crystal	space group	experimental value	theory	bulk modulus B [GPa]
AgCu$_2$AsTe$_4$	Pmn2$_1$, No. 31	-	MACE-MPA-0 (machine-learned potential)	40
TiMoSiC$_3$	P3m1, No. 156	-	PET-OMat-S (machine-learned potential)	186
B$_4$AsP$_3$	Cm, No. 8	-	HISS	175
Zr2TaIr	P42/mmc	-	PBEsol	185
Zr$_4$PdZn	Cmmm, No. 65	-	PBEsol	120
Ag3SeF	R3	-	PBEsol	50
GaAlBSb3	Imm2	-	PBEsol+D3(BJ)-ATM	70
SnWPt2S4Se4	C2/m	-	rVV10	46
CaSnWO6	P312	-	PBEsol	101
B$_2$AsP	P-4m2, No. 115	-	PET-OMAD-S (machine-learned potential)	145
TiAg5	P4/mmm	-	EAM (force field)	104
AgF$_2$H	P6$_3$/mmc, No. 194	-	PBEsol	46
NbFeCoSi	F-43m, No. 216	-	MACE-MPA-0 (machine-learned potential)	287
Cs$_2$Na$_3$LiAsP	Pm, No. 6	-	PBEsol	16
Pd	R-3m, No. 166	Pd (fcc, Fm-3m): bulk modulus 189 GPa (293 K, adiabatic)	PET-OMAD-S (machine-learned potential)	197
CaRu$_2$Zn$_2$B	P4/mmm, No. 123	-	HSE06	115
ordered Hg$_{0.5}$Zn$_{0.5}$Se	Pmn2$_1$, No. 31	-	PET-OMAD-S (machine-learned potential)	55
CaZn$_2$PI$_3$	Pm, No. 6	-	PET-OMAD-S+D3(BJ) (machine-learned potential)	24
Ba2CuAgC	P4/mmm	-	PBEsol	50
ordered HfSi$_{0.5}$Ge$_{0.5}$	Pmn2$_1$, No. 31	-	HISS	157
YTi$_2$AlC	P4/mmm, No. 123	-	PET-OMAD-S (machine-learned potential)	115
CuPb$_2$As$_3$	Cc, No. 9	-	MACE-MPA-0 (machine-learned potential)	50
Ir$_4$Sn$_7$Pb	P-43m, No. 215	-	PET-MAD-S 1.6 (machine-learned potential)	105
cubic diamond (C)	-	bulk modulus 442 GPa (diamond)	r2SCAN	451
Mg2Si2P3Bi	C2	-	PBEsol	60
Ta2W4Nb	R-3m	-	PET-OMat-S (machine-learned potential)	243
CoIn$_2$	I4/mcm, No. 140	-	PET-OMat-S (machine-learned potential)	70
Sc$_3$AlPb	Pm-3m, No. 221	-	LDA	54
AgCuCdSiS4	I-4	-	PBEsol	77
Zn$_3$InSnSe$_2$	R-3m, No. 166	-	PBEsol	61
Hf$_3$PtAl$_3$Si$_2$	P-62m, No. 189	-	MACE-MPA-0 (machine-learned potential)	156
CaTiTeO$_6$	P312, No. 149	-	PBEsol	106